Calculated properties

Q: What does r²SCAN give for Li<sub>3</sub>PmS<sub>6</sub>Y<sub>2</sub> in #12?
A: The number of electrons in occupied 5d states per Pm atom is 1.8, the number of electrons in occupied 4d states per Y atom is 1.8, the number of electrons in occupied 3p states per S atom is 4.9 and the occupied S 3p band center relative to the valence band maximum is -1.72 eV.

Task: estimate the r²SCAN result for Al<sub>4</sub>Ga<sub>2</sub>Sc<sub>3</sub> in #12.
Answer: number of electrons in occupied 3p states per Al atom 2.3 and mean energy of the filled aluminum 3p states measured from the Fermi level -3.38 eV